With DFT-LDA, we obtain for Al3PtTi2 (Cmmm) a mean density of states in a window of roughly ±0.2 eV centred on E_F of 0.702 states/eV per atom.

With SevenNet-0 (machine-learned potential), we obtain for ordered Mg0.2Cd0.4Zn0.4O (P1) (remark: without LO-TO splitting) an ω_max(Γ) of 523 1/cm.

Calculations on Ga2Se2Te (I4_1md) (+1.5% biaxial strain in the (001) plane) with evGW0@r2SCAN yield a theoretical VBM–CBM gap of 3.20 eV.

Calculations on ordered In0.25Al0.75P0.75Sb0.25 (Pmm2) (+2% uniaxial strain along [001], other dimensions held) with r²SCAN yield an average electron effective mass of 0.31 mₑ.

Calculations on S2Se (P-3m1) with HSE06+D3(BJ) (remark: doubtful: it includes the strain energy of another functional's geometry) yield an E_form of 0.30 eV atom⁻¹.

Calculations on Br4PbRb2 (C2/m) with r²SCAN yield an E_form of -1.72 eV atom⁻¹.

Calculations on FNa2S2V (C2/m) (at 8 GPa) with GGA-PBEsol yield a maximum first-shell bond length around fluorine of 2.247 angstrom and a volume strain ε_V of -11.65 %.

With r²SCAN, we obtain for Cd4Mg2SSe4Te (Cm) a theoretical VBM–CBM gap of 1.57 eV.